Calculated properties

Crystal; Space group; Theory; Formation energy from the elements [eV per atom]
Cs2PtH4; No. 139; MS2; -0.4